Computed values

r2SCAN+rVV10 run on bare monoclinic HfO2(001), F atom (bonded to Mo; F-Mo 1.84 Å) of intact adsorbed MoF6, coverage 0.95 per nm² (remark: the surface is metastable, as it has a lower form; partly dissociated, with a bond stretched by over 18%; at best metastable, as a reacted form is lower; a bond of the surface opens) finished: height along the surface normal, measured from the adsorbate-free slab's topmost heavy atom = 2.8 Å
r2SCAN+rVV10 run on amorphous InGaZnO4 bearing 6.9 OH groups per square nanometer, C atom (in CH3Ga; bonded to 3 H and Ga) of the adsorbed product of the step O-H* + O-GaMe2* → (O)2GaMe* + CH4 (earlier: GaMe3 binds at O-H and loses Me as CH4), coverage 0.86 per nm² (remark: one small patch, and a learned potential made the glass; the surface is metastable, as it has a lower form; the product may have lower forms) finished: height along the surface normal, measured from the adsorbate-free slab's topmost heavy atom = 0.8 Å